Simulation summary

formula, symmetry, system, theory, remark, highest phonon wavenumber at q = 0 (without LO–TO splitting) [cm⁻¹]
HfRhPdAg, Pmmm, -, DFT (r2SCAN), without LO-TO splitting, 213
LuSc2InN4, Pmmm, -, PET-OMat-S (machine-learned potential), without LO-TO splitting, 585
La2Ru2GeSi, "P4mm, tetragonal", -, hybrid DFT (HSE06), without LO-TO splitting, 347
ZnSiO3, R3c, -, rigid-ion Morse (force field), without LO-TO splitting, 936
PtNO2F6, "Cmmm, orthorhombic", at 3 GPa, r2SCAN+D3(BJ), without LO-TO splitting, 2453
Zr8Co2FeNi, "P422, tetragonal", -, PET-OMat-S (machine-learned potential), without LO-TO splitting, 224
CuC2NH2Br, "P-1, triclinic", -, r2SCAN+D3(BJ), without LO-TO splitting, 3191
Sc4As3Se, "Pm-3m, cubic", -, PET-OMAD-S (machine-learned potential), without LO-TO splitting, 252
VTiSiC3, "P3m1, trigonal", "[11-20], [1-100] shear strain component = +3.6%", PET-OMAD-S (machine-learned potential), without LO-TO splitting, 779
V2MoFe, "Fm-3m, cubic", -, DFT-PBEsol, without LO-TO splitting, 269
NOClF4, "I4cm, tetragonal", at 3 GPa, PET-OMAD-S+D3(BJ) (machine-learned potential), without LO-TO splitting, 2229
CaC2-type yttrium dicarbide, -, under uniaxial strain of -2% in the [110] direction, CHGNet 0.3.0 (machine-learned potential), without LO-TO splitting, 1616